DFT results

Compound  Symmetry  System  Method  Remark  Result  expt.
PdSrSb  I4₁md  La-on-Sr substitution, 1 out of 10  PBEsol  -  substitutional energy -0.62 eV  -
Zn₂AgAu₂Sr  P3̄m1  -  optPBE-vdW  doubtful: it includes the strain energy of another functional's geometry  formation enthalpy -0.44 eV per atom  -
Ni₃Rh₃CoPt  Pmm2  -  r2SCAN  -  average DOS within approximately ±0.4 eV of the Fermi level 1.053 states/eV per atom; DOS spin polarization near EF -45.94 %; maximum local spin moment 2.185 Bohr magnetons; energy of mixing ΔE_mix (reference states: PtCo₄Ni₃ and PtRh₄Ni₃, both in space group Pmm2) -7.161 meV/atom  -
RhCrTi₂  P4/mmm  neutral Ti-on-Rh antisite defect, relative to the pure elements, supercell of 32 atoms  HSE06  doubtful: it includes the strain energy of another functional's geometry  E_f 2.69 eV  -
SrSe₃  P4̄2₁m  -  r²SCAN+rVV10  -  absorption edge at α = 10 μm⁻¹ 2.226 eV; reflectance (589 nm) 32.98 %; RI at 589 nm 3.660; optical constant k at λ = 589 nm 0.360; RI at 193 nm 1.978; optical constant k at λ = 193 nm 1.619  -
(010) ordered Mg₀.₅Hg₀.₅S surface  Cm  thickness t = 6.2 Å  PBEsol  -  ionisation energy 5.92 eV  -
SrBiAs  Cmcm  -  PBEsol  -  average volume per atom 29.4 A^3/atom  -
KGaSb4  Pnma  neutral Sb vacancy (site 3 of 4), 48-atom cell  r2SCAN  -  mean radial shift ⟨Δr⟩ of the defect's first neighbours (negative if inward) -0.313 Å; largest atomic shift in the host crystal 0.659 Å  -
CdHgS2  I-42d  -  optB88-vdW  -  calculated band gap Eg 0.21 eV  -
Mo3Re2S7Te3  Cm  neutral S-on-Re antisite (site 1 of 2), 30-atom cell, from the pure elements  r²SCAN+rVV10  -  E_f 2.47 eV  -
rocksalt lanthanum monosulfide  Fm3̄m  -  r2SCAN  -  lattice constant a 5.889 Å; ρ 5.561 g/cc; ⟨dNN⟩ 2.944 Å; average nearest-neighbor distance around S (CN = 6) 2.944 Å  a = 5.84 Å (rock-salt), density = 5.75 g/cm³ (cubic)
V₂Pd₃S₈  P3̄m1  2D slab, 3-layer stack  mBEEF  -  electron affinity (EA) 5.56 eV  -
Ga₃TeSeS  Cm  2D slab, thickness 1 layer  HSE06+D3  doubtful  ionisation energy 5.71 eV  -
CrTaP  P31m  -  r²SCAN+rVV10  -  average DOS within approximately ±0.4 eV of the Fermi level 0.654 states/eV per atom  -
Cs₂SbOF₅  I4mm  neutral vacant F site (3-fold site), supercell size: 36 atoms  PBEsol  -  total magnetic moment per cell 1 Bohr magnetons; maximum local spin moment 0.291 Bohr magnetons  -
(110) NiRh₂Cs₂S₄ surface  Fmmm  thickness t = 10.1 Å  LDA  -  ionisation energy 3.65 eV  -
SrNiIn4  Cmcm  (110) surface, 12.9 Å film  HSE06  -  work function φ 3.47 eV  -
La2FeCoCGe2  Cm  (010) surface, 10.1 Å film  r2SCAN  -  work function φ 3.73 eV  -
RuPt4  I4/m  neutral H interstitial, 30-atom cell  PBEsol  -  average DOS within approximately ±0.4 eV of the Fermi level 1.286 states/eV per atom  -
Au4Si  I-42m  (110) surface, 15.9 Å film  PBEsol  -  work function φ 4.54 eV  -
WTa6  C2/m  -  PET-MAD-S 1.6 (machine-learned potential)  -  formation enthalpy -0.02 eV per atom  -
La6RuIr2Rh  R3  Hf substituting for La (site 2 of 2), 1 in 18  r²SCAN+SOC  -  average DOS within approximately ±0.4 eV of the Fermi level 0.563 states/eV per atom  -
chalcopyrite zinc germanium arsenide  I4̄2d  Pt-on-Ge substitution, 1 out of 8  r²SCAN+rVV10  -  substitutional energy 1.02 eV  -
W₈V  I4/mmm  -  HISS  -  average DOS within approximately ±0.2 eV of the Fermi level 0.260 states/eV per atom  -
SnCu₂Te₃  Cm  Mg-on-Sn substitution, 1 out of 5  PBEsol  -  substitutional energy -1.11 eV  -
IrAgCu6  P4/mmm  Mg substituting for Ag, 1 in 4  HSE06  -  substitutional energy -0.54 eV  -
ordered In₁.₅Al₀.₅O₃  P6̄m2  Se-on-O substitution (next to 4 In), 1 out of 18  HSE06  -  calculated widest band gap in the vicinity of the Fermi level 1.866 eV; calculated E_gap (HOMO-LUMO) 1.866 eV  -
InRu₄Sc₃  C2/m  -  r²SCAN+SOC  -  average DOS within approximately ±0.4 eV of the Fermi level 0.817 states/eV per atom  -
rhombohedral vanadium(III) oxide  -  C-on-O substitution, 1 out of 24  HSE06  -  total magnetic moment per cell 30 Bohr magnetons; maximum local spin moment 1.655 Bohr magnetons  -
NiAs-type MoN  P63/mmc  -  PBEsol+DMFT  -  largest persistent d-electron local moment in the paramagnet 0.121 Bohr magnetons; largest unscreened (instantaneous) d-shell local moment 1.660 Bohr magnetons; quasi-particle mass in units of the bare band mass 1.122  -
Ge₅Si₂C  Cmm2  neutral vacant C site, relative to the pure elements, supercell of 32 atoms  LDA  doubtful: it includes the strain energy of another functional's geometry  E_f -0.91 eV  -
TiPtSe3Te  Cm  -  r2SCAN  doubtful: the average over energy may be far from the value at the Fermi level itself, and can even change the other way  average DOS within approximately ±0.4 eV of the Fermi level 0.235 states/eV per atom  -